DFT results

- am-InGaZnO4, Zn atom (bonded to 5 O at 1.93 to 2.25 Å), undefected host, quenched structure no. 1: r²SCAN with semicore states (remark: such values missed their lab check; a learned potential made the glass) quadrupole coupling C_Q of ⁶⁷Zn -19.9 MHz
- In-Zn-O in the amorphous phase (In:Zn at. ratio 1:2), Zn atom (bonded to 4 O; 3.28 Å from the defect) at an O vacancy (charge +2; the missing O was bonded to 1 In and 3 Zn; nearest metals In at 2.3 Å, Zn at 2.4 Å, Zn at 2.5 Å, Zn at 2.7 Å and Zn at 3.3 Å): r2SCAN (remark: such values missed their lab check; a learned potential made the glass) quadrupole coupling C_Q of ⁶⁷Zn 9.4 MHz, field-gradient asymmetry η 0.76
- non-crystalline In–Ga–Zn oxide with [In]:[Ga]:[Zn] = 1:1:2, Zn atom (bonded to 4 O at 1.95 to 2.05 Å) (the higher in coupling of 2 such), undefected host, quenched structure no. 1: r2SCAN (remark: such values missed their lab check; a learned potential made the glass) quadrupole coupling C_Q of ⁶⁷Zn 15.6 MHz, field-gradient asymmetry η 0.70
- In-Zn-O in the amorphous phase (In:Zn at. ratio 1:3), Zn atom (bonded to 4 O; 2.38 Å from the defect) at interstitial H (charge +1; as a hydroxyl; nearest metals Zn at 2.4 Å, Zn at 2.5 Å, Zn at 2.6 Å, In at 2.7 Å and Zn at 2.8 Å): r2SCAN (remark: such values missed their lab check; a learned potential made the glass; includes a lasting rearrangement of the glass) quadrupole coupling C_Q of ⁶⁷Zn 16.8 MHz, field-gradient asymmetry η 0.41
- non-crystalline In–Ga–Zn oxide with [In]:[Ga]:[Zn] = 1:1:4, Zn atom (bonded to 4 O; 3.87 Å from the defect) at interstitial H (charge -1; as a hydroxyl; nearest metals Zn at 2.2 Å, Zn at 2.7 Å, In at 2.7 Å, Zn at 2.7 Å and Zn at 2.8 Å): HSE06 on r²SCAN geometries (remark: such values missed their lab check; a learned potential made the glass; it may ionize in a larger cell; metals trap two of the electrons, and in HSE06 such forms are almost never as stable as charge +1) quadrupole coupling C_Q of ⁶⁷Zn 22.1 MHz
- amorphous In-Ga-Zn oxide (In:Ga:Zn = 3:1:2), Zn atom (bonded to 5 O at 1.90 to 2.35 Å), defect-free, quenched sample 3: r2SCAN (remark: such values missed their lab check; a learned potential made the glass) quadrupole coupling C_Q of ⁶⁷Zn -27.5 MHz, field-gradient asymmetry η 0.28
- non-crystalline In–Ga–Zn oxide with [In]:[Ga]:[Zn] = 2:1:2, Zn atom (bonded to 4 O at 1.94 to 2.08 Å), undefected host, quenched structure no. 4: LAK on r²SCAN geometries (remark: such values missed their lab check; a learned potential made the glass) quadrupole coupling C_Q of ⁶⁷Zn -25.2 MHz
- amorphous Ga-Zn oxide (Ga:Zn = 1:5), Zn atom (bonded to 5 O at 1.95 to 2.31 Å), defect-free, quenched sample 2: r²SCAN with semicore states (remark: such values missed their lab check; a learned potential made the glass; the sign means little, as η is near 1) quadrupole coupling C_Q of ⁶⁷Zn -13.5 MHz